Calculated properties

At the PBE level, HfSiC₂ in P3m1 shows a theoretical band gap E_g of 1.07 eV. According to HSE06, a two-dimensional structure of BiSbS₃ has a theoretical band gap E_g of 1.28 eV. At the PBE level, Zn₂CdS₃(1 0 0) in Cmc2₁ (5.9 Å film) shows a theoretical band gap E_g of 2.58 eV. According to LDA, a two-dimensional structure of Sb₂Cl₃I₃ in P31m (2 layers) has a theoretical band gap E_g of 1.73 eV.